Relaxed structures from a DFT study of CC(O)O adsorbed on Rh(100)

They can include metastable forms and reference structures, such as a clean host or a free molecule. Learned potentials proposed many of the starting structures, and made any amorphous part.

A slab (C2O2Rh80), relaxed in rev-vdW-DF2 with the first 48 atoms held:
84
Lattice="10.7803 0 0 0 10.7803 0 0 0 25" pbc="T T F"
Rh 0 0 6
Rh 2.695 0 6
Rh 5.39 0 6
Rh 8.085 0 6
Rh 0 2.695 6
Rh 2.695 2.695 6
Rh 5.39 2.695 6
Rh 8.085 2.695 6
Rh 0 5.39 6
Rh 2.695 5.39 6
Rh 5.39 5.39 6
Rh 8.085 5.39 6
Rh 0 8.085 6
Rh 2.695 8.085 6
Rh 5.39 8.085 6
Rh 8.085 8.085 6
Rh 1.347 1.347 7.906
Rh 4.043 1.347 7.906
Rh 6.738 1.347 7.906
Rh 9.433 1.347 7.906
Rh 1.347 4.043 7.906
Rh 4.043 4.043 7.906
Rh 6.738 4.043 7.906
Rh 9.433 4.043 7.906
Rh 1.347 6.738 7.906
Rh 4.043 6.738 7.906
Rh 6.738 6.738 7.906
Rh 9.433 6.738 7.906
Rh 1.347 9.433 7.906
Rh 4.043 9.433 7.906
Rh 6.738 9.433 7.906
Rh 9.433 9.433 7.906
Rh 0 0 9.811
Rh 2.695 0 9.811
Rh 5.39 0 9.811
Rh 8.085 0 9.811
Rh 0 2.695 9.811
Rh 2.695 2.695 9.811
Rh 5.39 2.695 9.811
Rh 8.085 2.695 9.811
Rh 0 5.39 9.811
Rh 2.695 5.39 9.811
Rh 5.39 5.39 9.811
Rh 8.085 5.39 9.811
Rh 0 8.085 9.811
Rh 2.695 8.085 9.811
Rh 5.39 8.085 9.811
Rh 8.085 8.085 9.811
Rh 1.346 1.346 11.734
Rh 4.044 1.346 11.732
Rh 6.739 1.348 11.721
Rh 9.442 1.346 11.743
Rh 1.346 4.044 11.732
Rh 4.043 4.043 11.724
Rh 6.739 4.042 11.731
Rh 9.432 4.042 11.741
Rh 1.348 6.739 11.721
Rh 4.042 6.739 11.731
Rh 6.729 6.729 11.715
Rh 9.427 6.735 11.729
Rh 1.346 9.442 11.743
Rh 4.042 9.432 11.741
Rh 6.735 9.427 11.729
Rh 9.437 9.437 11.702
Rh 8.078 2.686 13.55
Rh 2.686 8.078 13.55
Rh 2.711 0.005 13.553
Rh 5.405 0.003 13.55
Rh 0.004 2.711 13.553
Rh 2.703 2.703 13.552
Rh 5.395 2.692 13.552
Rh 0.003 5.405 13.55
Rh 2.692 5.395 13.552
Rh 5.39 5.39 13.553
Rh 8.078 5.395 13.552
Rh 5.395 8.078 13.552
Rh 8.082 8.082 13.63
Rh 10.76 8.097 13.613
Rh 8.097 10.76 13.613
Rh 0.044 0.044 13.701
C 9.387 9.386 14.495
O 10.732 10.736 15.751
C 9.797 9.799 15.909
O 9.366 9.369 16.952

A slab (C2O2Rh80), relaxed in rev-vdW-DF2 with the first 48 atoms held:
84
Lattice="10.7803 0 0 0 10.7803 0 0 0 25" pbc="T T F"
Rh 0 0 6
Rh 2.695 0 6
Rh 5.39 0 6
Rh 8.085 0 6
Rh 0 2.695 6
Rh 2.695 2.695 6
Rh 5.39 2.695 6
Rh 8.085 2.695 6
Rh 0 5.39 6
Rh 2.695 5.39 6
Rh 5.39 5.39 6
Rh 8.085 5.39 6
Rh 0 8.085 6
Rh 2.695 8.085 6
Rh 5.39 8.085 6
Rh 8.085 8.085 6
Rh 1.347 1.347 7.906
Rh 4.043 1.347 7.906
Rh 6.738 1.347 7.906
Rh 9.433 1.347 7.906
Rh 1.347 4.043 7.906
Rh 4.043 4.043 7.906
Rh 6.738 4.043 7.906
Rh 9.433 4.043 7.906
Rh 1.347 6.738 7.906
Rh 4.043 6.738 7.906
Rh 6.738 6.738 7.906
Rh 9.433 6.738 7.906
Rh 1.347 9.433 7.906
Rh 4.043 9.433 7.906
Rh 6.738 9.433 7.906
Rh 9.433 9.433 7.906
Rh 0 0 9.811
Rh 2.695 0 9.811
Rh 5.39 0 9.811
Rh 8.085 0 9.811
Rh 0 2.695 9.811
Rh 2.695 2.695 9.811
Rh 5.39 2.695 9.811
Rh 8.085 2.695 9.811
Rh 0 5.39 9.811
Rh 2.695 5.39 9.811
Rh 5.39 5.39 9.811
Rh 8.085 5.39 9.811
Rh 0 8.085 9.811
Rh 2.695 8.085 9.811
Rh 5.39 8.085 9.811
Rh 8.085 8.085 9.811
Rh 1.349 1.342 11.714
Rh 4.041 1.348 11.728
Rh 9.429 1.347 11.736
Rh 6.743 1.354 11.731
Rh 1.348 4.043 11.726
Rh 4.042 4.043 11.738
Rh 9.417 4.043 11.72
Rh 1.349 6.743 11.714
Rh 4.041 6.738 11.728
Rh 6.743 6.731 11.731
Rh 9.429 6.738 11.736
Rh 1.346 9.433 11.728
Rh 4.039 9.433 11.72
Rh 6.735 9.433 11.722
Rh 9.435 9.433 11.732
Rh 6.737 4.043 11.754
Rh 2.683 2.688 13.547
Rh 5.372 2.686 13.549
Rh 2.683 5.397 13.547
Rh 5.372 5.4 13.549
Rh 8.082 8.109 13.544
Rh 8.082 10.756 13.544
Rh 0.009 0.002 13.55
Rh 2.691 0.001 13.551
Rh 0.004 2.692 13.633
Rh 0.004 5.393 13.633
Rh 0.009 8.083 13.55
Rh 2.691 8.085 13.551
Rh 5.383 8.091 13.551
Rh 5.383 10.774 13.551
Rh 8.053 2.603 13.694
Rh 8.052 5.483 13.694
C 9.558 4.042 14.468
C 8.51 4.044 15.534
O 7.998 2.901 15.834
O 8.002 5.187 15.836

A slab (C2O2Rh80), relaxed in rev-vdW-DF2 with the first 48 atoms held:
84
Lattice="10.7803 0 0 0 10.7803 0 0 0 25" pbc="T T F"
Rh 0 0 6
Rh 2.695 0 6
Rh 5.39 0 6
Rh 8.085 0 6
Rh 0 2.695 6
Rh 2.695 2.695 6
Rh 5.39 2.695 6
Rh 8.085 2.695 6
Rh 0 5.39 6
Rh 2.695 5.39 6
Rh 5.39 5.39 6
Rh 8.085 5.39 6
Rh 0 8.085 6
Rh 2.695 8.085 6
Rh 5.39 8.085 6
Rh 8.085 8.085 6
Rh 1.347 1.347 7.906
Rh 4.043 1.347 7.906
Rh 6.738 1.347 7.906
Rh 9.433 1.347 7.906
Rh 1.347 4.043 7.906
Rh 4.043 4.043 7.906
Rh 6.738 4.043 7.906
Rh 9.433 4.043 7.906
Rh 1.347 6.738 7.906
Rh 4.043 6.738 7.906
Rh 6.738 6.738 7.906
Rh 9.433 6.738 7.906
Rh 1.347 9.433 7.906
Rh 4.043 9.433 7.906
Rh 6.738 9.433 7.906
Rh 9.433 9.433 7.906
Rh 0 0 9.811
Rh 2.695 0 9.811
Rh 5.39 0 9.811
Rh 8.085 0 9.811
Rh 0 2.695 9.811
Rh 2.695 2.695 9.811
Rh 5.39 2.695 9.811
Rh 8.085 2.695 9.811
Rh 0 5.39 9.811
Rh 2.695 5.39 9.811
Rh 5.39 5.39 9.811
Rh 8.085 5.39 9.811
Rh 0 8.085 9.811
Rh 2.695 8.085 9.811
Rh 5.39 8.085 9.811
Rh 8.085 8.085 9.811
Rh 1.357 1.337 11.736
Rh 6.728 1.337 11.736
Rh 9.433 1.346 11.726
Rh 4.043 1.359 11.733
Rh 1.343 4.047 11.721
Rh 6.742 4.047 11.721
Rh 9.433 4.043 11.721
Rh 4.043 4.051 11.725
Rh 1.34 6.737 11.717
Rh 4.043 6.732 11.73
Rh 6.745 6.737 11.717
Rh 9.433 6.741 11.732
Rh 4.043 9.439 11.742
Rh 9.433 9.428 11.739
Rh 1.362 9.433 11.751
Rh 6.723 9.433 11.751
Rh 2.685 2.721 13.541
Rh 5.4 2.721 13.541
Rh 2.684 5.38 13.548
Rh 5.401 5.379 13.548
Rh 8.099 0.005 13.552
Rh 10.767 0.005 13.552
Rh 2.638 0.055 13.628
Rh 5.447 0.054 13.627
Rh 8.088 2.698 13.551
Rh 10.778 2.698 13.551
Rh 8.088 5.388 13.551
Rh 10.778 5.388 13.551
Rh 0.003 8.078 13.556
Rh 8.083 8.078 13.556
Rh 2.663 8.071 13.677
Rh 5.423 8.07 13.677
C 4.043 8.539 14.87
O 4.043 0.033 15.24
C 4.039 9.597 15.903
O 4.032 9.487 17.1

A slab (C2O2Rh80), relaxed in rev-vdW-DF2 with the first 48 atoms held:
84
Lattice="10.7803 0 0 0 10.7803 0 0 0 25" pbc="T T F"
Rh 0 0 6
Rh 2.695 0 6
Rh 5.39 0 6
Rh 8.085 0 6
Rh 0 2.695 6
Rh 2.695 2.695 6
Rh 5.39 2.695 6
Rh 8.085 2.695 6
Rh 0 5.39 6
Rh 2.695 5.39 6
Rh 5.39 5.39 6
Rh 8.085 5.39 6
Rh 0 8.085 6
Rh 2.695 8.085 6
Rh 5.39 8.085 6
Rh 8.085 8.085 6
Rh 1.347 1.347 7.906
Rh 4.043 1.347 7.906
Rh 6.738 1.347 7.906
Rh 9.433 1.347 7.906
Rh 1.347 4.043 7.906
Rh 4.043 4.043 7.906
Rh 6.738 4.043 7.906
Rh 9.433 4.043 7.906
Rh 1.347 6.738 7.906
Rh 4.043 6.738 7.906
Rh 6.738 6.738 7.906
Rh 9.433 6.738 7.906
Rh 1.347 9.433 7.906
Rh 4.043 9.433 7.906
Rh 6.738 9.433 7.906
Rh 9.433 9.433 7.906
Rh 0 0 9.811
Rh 2.695 0 9.811
Rh 5.39 0 9.811
Rh 8.085 0 9.811
Rh 0 2.695 9.811
Rh 2.695 2.695 9.811
Rh 5.39 2.695 9.811
Rh 8.085 2.695 9.811
Rh 0 5.39 9.811
Rh 2.695 5.39 9.811
Rh 5.39 5.39 9.811
Rh 8.085 5.39 9.811
Rh 0 8.085 9.811
Rh 2.695 8.085 9.811
Rh 5.39 8.085 9.811
Rh 8.085 8.085 9.811
Rh 1.348 1.347 11.727
Rh 6.737 1.347 11.727
Rh 4.043 1.351 11.723
Rh 9.433 1.351 11.732
Rh 1.355 4.042 11.712
Rh 4.043 4.048 11.729
Rh 6.729 4.042 11.711
Rh 9.433 4.034 11.721
Rh 4.042 6.739 11.743
Rh 9.433 6.739 11.702
Rh 1.349 9.434 11.725
Rh 4.043 9.432 11.731
Rh 6.737 9.434 11.725
Rh 9.433 9.449 11.734
Rh 1.332 6.754 11.755
Rh 6.753 6.754 11.755
Rh 0.017 0.027 13.545
Rh 8.068 0.027 13.545
Rh 0.007 2.701 13.545
Rh 8.078 2.701 13.545
Rh 2.701 0.004 13.553
Rh 5.384 0.004 13.553
Rh 2.695 2.7 13.551
Rh 5.391 2.7 13.55
Rh 0.005 5.359 13.627
Rh 2.691 5.383 13.553
Rh 5.394 5.383 13.553
Rh 8.079 5.358 13.627
Rh 2.698 8.093 13.556
Rh 5.387 8.092 13.556
Rh 0.005 8.09 13.665
Rh 8.08 8.089 13.666
C 9.432 6.576 14.497
O 9.435 8.666 15.342
C 9.434 7.351 15.786
O 9.434 6.996 16.932
